Task: estimate the LAK result for ZrSiC₂ (P6₃mc).
Answer: conduction-band effective mass 0.26 m_e

Q: What does r2SCAN+D3(BJ) give for AlBNP (P-6m2) (constrained to the GaBNP lattice)?
A: The conduction-band effective mass is 0.24 m_e.

Q: What does LDA+U give for H₂Sb₂ZrO₆ (P-3m1)?
A: The conduction-band effective mass is 0.62 m_e.

Q: What does PBEsol give for monoclinic YLiO₂ (P2₁/c) (under uniaxial strain of -1.2% in the [010] direction)?
A: The conduction-band effective mass is 0.48 m_e.

Q: What does PBE give for SnCdO₃ (R32) (+3% biaxial (11-20) strain at constant perpendicular cell length) (remark: doubtful: the gap is so narrow that the bands may be inverted)?
A: The conduction-band effective mass is 0.12 m_e.

Task: estimate the PBE result for TiSnPb₂O₆ (R3m) (under uniaxial strain of +0.8% in the [0001] direction) (remark: doubtful).
Answer: conduction-band effective mass 1.03 m_e

Task: estimate the r²SCAN result for Y3CF5 (P-62m) (remark: doubtful).
Answer: conduction-band effective mass 0.65 m_e

Task: estimate the LDA result for ZnPb₃SSe₃ (R3m).
Answer: conduction-band effective mass 0.29 m_e

Q: What does r²SCAN give for GaIn₂ScO₆ (R3) (biaxially strained by -1% in the (0001) plane)?
A: The conduction-band effective mass is 0.29 m_e.

Q: What does PBEsol give for GaAlIn₃P₅ (Cm)?
A: The conduction-band effective mass is 0.10 m_e.

Q: What does PBE+D3(BJ) give for Sn₃S₅Se (P3m1)?
A: The conduction-band effective mass is 0.37 m_e.

Q: What does rev-vdW-DF2 give for Sn₂Ge₂Se₃Te (Pm) (remark: doubtful)?
A: The conduction-band effective mass is 0.28 m_e.

Task: estimate the PBE result for ScBi₂LaO₆ (R3).
Answer: conduction-band effective mass 0.97 m_e

Task: estimate the PBEsol result for P₂FeGaO₆ (R3m).
Answer: conduction-band effective mass 2.02 m_e

Task: estimate the PBEsol result for ordered AgCl₀.₈Br₀.₂ (C2/m).
Answer: conduction-band effective mass 0.24 m_e

Q: What does TPSS give for ordered Ge₀.₂₅Si₀.₇₅O₂ (Cmmm) (biaxially strained by +1.6% in the (001) plane)?
A: The conduction-band effective mass is 0.39 m_e.

Q: What does PBEsol give for Al₂Zn₂O₅ (P6₃/mmc) (at 12 gigapascals)?
A: The conduction-band effective mass is 0.33 m_e.

Q: What does PBEsol give for GaIn₃Cu₄O₈ (P2/m) (at 3 gigapascals)?
A: The conduction-band effective mass is 0.48 m_e.

Q: What does PBE+D3(BJ) give for AlB₇N₈ (Cmm2) (remark: doubtful)?
A: The conduction-band effective mass is 0.79 m_e.

Q: What does LDA (VWN) give for ScGe₂SbTe₅ (P3m1) (remark: doubtful)?
A: The conduction-band effective mass is 0.26 m_e.

Task: estimate the PBE result for ordered Si₀.₂₅Ge₀.₇₅O₂ (C2).
Answer: conduction-band effective mass 0.50 m_e

Task: estimate the mBJ result for ZnMgAs₂O₇ (C2).
Answer: conduction-band effective mass 0.48 m_e

Q: What does r²SCAN give for AlSc₂InN₄ (P-4m2) (biaxially strained by -0.75% in the (001) plane)?
A: The conduction-band effective mass is 0.33 m_e.

Task: estimate the LDA result for Al₂Cs₂Br₃Cl₃ (Fmm2).
Answer: conduction-band effective mass 0.33 m_e